First-principles data

gaseous BMe2, name: dimethylboron / PBE0-D3(BJ)//ωB97X-D3(BJ) (remark: not checked against measurements) / IP_vert 7.35 eV / adiabatic EA -0.11 eV / anion vertical detachment energy 0.13 eV
gaseous Se(NH2)(OiPr), name: amido(isopropoxo)selenium / r2SCAN-D4//ωB97X-D3(BJ) (remark: not checked against measurements) / IP_vert 8.40 eV / adiabatic EA 0.55 eV / anion vertical detachment energy 2.06 eV
gaseous Ti(NEtMe)3, name: tris(ethylmethylamido)titanium / B2GP-PLYP-D3(BJ)//ωB97X-D3(BJ) (remark: not checked against measurements) / IP_vert 5.46 eV / IP_ad (cation rearranges during geometry optimization) 4.91 eV / adiabatic EA 0.05 eV / anion vertical detachment energy 0.44 eV
gaseous GeHCl, name: chlorogermylene / CCSD(T)//ωB97X-D3(BJ) / IP_vert 9.72 eV
gaseous GaClI, name: chloroiodogallium / PBE0-D3(BJ)//ωB97X-D3(BJ) (remark: not checked against measurements) / IP_vert 8.69 eV / first adiabatic ionization energy 7.77 eV / adiabatic EA 3.03 eV
gaseous PCl3, name: phosphorus trichloride / r2SCAN-D4//ωB97X-D3(BJ) (remark: this method's mean absolute error is over its lab check's limit) / IP_vert 10.14 eV
gaseous BF3(SMe2), name: (dimethyl sulfide)trifluoroboron / r2SCAN-D4//ωB97X-D3(BJ) (remark: not checked against measurements) / IP_vert 10.13 eV / AIE (cation is a loosely bound fragment complex) 8.72 eV / adiabatic electron affinity (optimised anion fragmented but still loosely held together) 0.45 eV / vertical detachment energy of the anion (weakly bound fragments) 3.78 eV
gaseous Ti(GeH3)Cl3, name: trichloro(germyl)titanium / ωB97M-V//ωB97X-D3(BJ) (remark: not checked against measurements) / IP_vert 9.65 eV / IP_ad (cation rearranges during geometry optimization) 7.90 eV / electron affinity at the fixed neutral geometry 2.31 eV / adiabatic EA 2.93 eV / anion vertical detachment energy 3.34 eV
gaseous Ga(CF3)2, name: bis(trifluoromethyl)gallium / ωB97M-V//ωB97X-D3(BJ) (remark: not checked against measurements) / IP_vert 9.14 eV / first adiabatic ionization energy 7.97 eV / electron affinity at the fixed neutral geometry 2.18 eV / adiabatic EA 2.86 eV / anion vertical detachment energy 3.40 eV
gaseous PtCl(CO)2, name: dicarbonylchloroplatinum / B2GP-PLYP-D3(BJ)//ωB97X-D3(BJ) (remark: not checked against measurements) / IP_vert 8.74 eV / first adiabatic ionization energy 8.44 eV / electron affinity at the fixed neutral geometry 2.47 eV / adiabatic EA 3.29 eV / anion vertical detachment energy 4.11 eV
gaseous nPr, name: propyl radical / B2GP-PLYP-D3(BJ)//ωB97X-D3(BJ) (remark: not checked against measurements) / IP_vert 8.33 eV / IP_ad (cation rearranges during geometry optimization) 7.19 eV
gaseous Ni(CO)3, name: tricarbonylnickel / B2GP-PLYP-D3(BJ)//ωB97X-D3(BJ) (remark: not checked against measurements; the double hybrid and the other functionals disagree) / IP_vert 9.98 eV
gaseous BBr2, name: boron dibromide / r2SCAN-D4//ωB97X-D3(BJ) (remark: not checked against measurements) / IP_vert 8.53 eV / electron affinity at the fixed neutral geometry 0.73 eV / adiabatic EA 1.38 eV / anion vertical detachment energy 2.23 eV
gaseous Pt(O2CH), name: (formato)platinum / B2GP-PLYP-D3(BJ)//ωB97X-D3(BJ) (remark: not checked against measurements; lacks the spin-orbit correction) / IP_vert 9.31 eV
gaseous BH2(NEtMe), name: (ethylmethylamino)borane / CCSD(T)//ωB97X-D3(BJ) / IP_vert 9.61 eV
gaseous GaH3, name: gallium trihydride / ωB97M-V//ωB97X-D3(BJ) / IP_vert 11.28 eV
gaseous SiF3I, name: trifluoroiodosilane / CCSD(T)//ωB97X-D3(BJ) / IP_vert 10.76 eV / first adiabatic ionization energy 10.31 eV
gaseous BBr2I, name: dibromoiodoborane / ωB97M-V//ωB97X-D3(BJ) / IP_vert 9.79 eV / first adiabatic ionization energy 9.66 eV
gaseous NMe3, name: trimethylamine / B2GP-PLYP-D3(BJ)//ωB97X-D3(BJ) / IP_vert 8.43 eV / first adiabatic ionization energy 7.70 eV
gaseous AlMe3(CO), name: carbonyltrimethylaluminium / ωB97M-V//ωB97X-D3(BJ) (remark: not checked against measurements) / IP_vert 9.50 eV / first adiabatic ionization energy 8.59 eV / adiabatic EA 0.51 eV / anion vertical detachment energy 1.54 eV
gaseous Co(MeCp)H, name: hydrido(methylcyclopentadienyl)cobalt / PBE0-D3(BJ)//ωB97X-D3(BJ) (remark: not checked against measurements) / IP_vert 8.07 eV / IP_ad (cation rearranges during geometry optimization) 7.30 eV / electron affinity at the fixed neutral geometry 0.72 eV / adiabatic EA 0.91 eV / anion vertical detachment energy 0.96 eV
gaseous BF3(thf), name: trifluoro(tetrahydrofuran)boron / r2SCAN-D4//ωB97X-D3(BJ) (remark: not checked against measurements) / IP_vert 11.01 eV / AIE (cation is a loosely bound fragment complex) 9.49 eV
gaseous ZrF3Cl, name: chlorotrifluorozirconium / B2GP-PLYP-D3(BJ)//ωB97X-D3(BJ) / IP_vert 12.51 eV
gaseous AsF, name: arsenic monofluoride / r2SCAN-D4//ωB97X-D3(BJ) (remark: not checked against measurements) / IP_vert 9.55 eV / first adiabatic ionization energy 9.47 eV / electron affinity at the fixed neutral geometry 0.87 eV / adiabatic EA 0.97 eV / anion vertical detachment energy 1.06 eV
gaseous AlBr, name: aluminium monobromide / ωB97M-V//ωB97X-D3(BJ) / IP_vert 9.16 eV / first adiabatic ionization energy 9.09 eV
gaseous Ru(allyl)I(CO)2, name: (allyl)dicarbonyliodoruthenium / ωB97M-V//ωB97X-D3(BJ) (remark: not checked against measurements) / IP_vert 7.97 eV / first adiabatic ionization energy 7.85 eV / adiabatic EA 2.07 eV
gaseous SiI, name: iodosilylidyne radical / CCSD(T)//ωB97X-D3(BJ) (remark: not checked against measurements) / IP_vert 7.22 eV / electron affinity at the fixed neutral geometry 1.30 eV / adiabatic EA 1.51 eV / anion vertical detachment energy 1.60 eV
gaseous Ni(O2CH), name: (formato)nickel / B2GP-PLYP-D3(BJ)//ωB97X-D3(BJ) (remark: not checked against measurements) / IP_vert 8.91 eV / first adiabatic ionization energy 8.75 eV
gaseous PbBr2, name: lead dibromide / r2SCAN-D4//ωB97X-D3(BJ) (remark: not checked against measurements) / IP_vert 9.55 eV / first adiabatic ionization energy 9.24 eV / electron affinity at the fixed neutral geometry 1.62 eV / adiabatic EA 1.88 eV / anion vertical detachment energy 1.98 eV
gaseous Ir(C2H4)2, name: bis(ethylene)iridium / ωB97M-V//ωB97X-D3(BJ) (remark: not checked against measurements) / IP_vert 7.42 eV / adiabatic EA 0.68 eV / anion vertical detachment energy 1.17 eV
gaseous ZrS, name: zirconium monosulfide / B2GP-PLYP-D3(BJ)//ωB97X-D3(BJ) (remark: not checked against measurements; a ground state's spin is unsure; not a one-electron transition, so may not be a spectrum's first strong band) / IP_vert 6.82 eV
gaseous SiH2I, name: iodosilyl radical / B2GP-PLYP-D3(BJ)//ωB97X-D3(BJ) (remark: not checked against measurements) / IP_vert 8.35 eV / electron affinity at the fixed neutral geometry 1.29 eV / adiabatic EA 2.06 eV / anion vertical detachment energy 2.64 eV